Q: What does r2SCAN shifted to the HSE06 gap give for Ag3Sc(PO4)2 in C2/m, no. 12?
A: The refractive index at 589 nm (at 24° from c) is 1.88, the refractive index at 589 nm (along b) is 1.91 and the refractive index at 589 nm (at 17° from a) is 1.93.

Task: estimate the r2SCAN+U shifted to the HSE06 gap result for CoNb2O6 in C2/m, no. 12.
Answer: refractive index at 589 nm (along b) 2.31, refractive index at 589 nm (at 42° from c) 2.51 and refractive index at 589 nm (at 20° from a) 2.64

Task: estimate the r2SCAN shifted to the HSE06 gap result for Cd3GeSe2F6 in C2/m, no. 12.
Answer: refractive index at 589 nm (at 25° from a) 2.00, refractive index at 589 nm (along b) 2.08 and refractive index at 589 nm (at 29° from c) 2.19

Q: What does r2SCAN+U shifted to the HSE06 gap give for Ba2DyUO6 in I4/m, no. 87?
A: The refractive index at 589 nm (across c) is 2.01 and the refractive index at 589 nm (along c) is 2.04.

Task: estimate the r2SCAN+U+rVV10 shifted to the HSE06 gap result for Fe2RhBr8 in Cm.
Answer: refractive index at 589 nm (along b) 2.50, refractive index at 589 nm (at 18° from a) 2.71 and refractive index at 589 nm (at 18° from c) 2.97

Q: What does r2SCAN+rVV10 shifted to the HSE06 gap give for CuC3N2H4Cl3 in P-1, no. 2?
A: The refractive index at 589 nm (at 34° from a) is 1.64, the refractive index at 589 nm (at 62° from a) is 2.01 and the refractive index at 589 nm (at 24° from c) is 2.15.

Task: estimate the r2SCAN+rVV10 shifted to the HSE06 gap result for C15H12AuNO2 in P-1.
Answer: refractive index at 589 nm (nearly perpendicular to the ac plane) 1.69, refractive index at 589 nm (at 32° from a) 1.93 and refractive index at 589 nm (at 34° from c) 2.28

Q: What does r2SCAN shifted to the HSE06 gap+SOC give for RaMg2Bi2 in P-3m1, no. 164?
A: The refractive index at 589 nm (across c) is 4.10 and the refractive index at 589 nm (along c) is 3.55.

Q: What does r2SCAN+rVV10 shifted to the HSE06 gap give for CsNaBi in P-1, no. 2?
A: The refractive index at 589 nm (at 8° from a) is 2.56, the refractive index at 589 nm (at 41° from c) is 2.83 and the refractive index at 589 nm (at 47° from b) is 3.45.

Task: estimate the r2SCAN+rVV10 shifted to the HSE06 gap result for C8H7CuO2S in Pc.
Answer: refractive index at 589 nm (nearly perpendicular to the bc plane) 1.79, refractive index at 589 nm (at 3° from c) 2.06 and refractive index at 589 nm (along b) 2.31

Task: estimate the r2SCAN shifted to the HSE06 gap result for Pr2CuO4 in Cmce, no. 64.
Answer: refractive index at 589 nm (along a) 2.31, refractive index at 589 nm (along b) 2.08 and refractive index at 589 nm (along c) 2.37

Task: estimate the r2SCAN shifted to the HSE06 gap result for Y3OsO7 in C2221, no. 20.
Answer: refractive index at 589 nm (along a) 2.26, refractive index at 589 nm (along b) 2.25 and refractive index at 589 nm (along c) 2.30

Q: What does r2SCAN+rVV10 shifted to the HSE06 gap give for C4H3N3O4 in P21/c?
A: The refractive index at 589 nm (along b) is 1.65, the refractive index at 589 nm (at 9° from a) is 1.84 and the refractive index at 589 nm (nearly perpendicular to the ab plane) is 2.18.

Task: estimate the r2SCAN+rVV10 shifted to the HSE06 gap result for K2RuONBr5 in Pnma, no. 62.
Answer: refractive index at 589 nm (along a) 2.09, refractive index at 589 nm (along b) 2.00 and refractive index at 589 nm (along c) 2.15

Q: What does r2SCAN+rVV10 shifted to the HSE06 gap give for RbBiMnSe3 in P21/m?
A: The refractive index at 589 nm (at 26° from c) is 2.61, the refractive index at 589 nm (at 42° from a) is 3.01 and the refractive index at 589 nm (along b) is 3.05.

When MnS2 (hauerite, Pa-3) is measured, the refractive index is 2.69 (single crystal, at 671 nm, lithium light).
Task: estimate the r2SCAN+rVV10 shifted to the HSE06 gap result for MnS2 in P-3m1, no. 164.
Answer: refractive index at 589 nm (across c) 4.35 and refractive index at 589 nm (along c) 3.63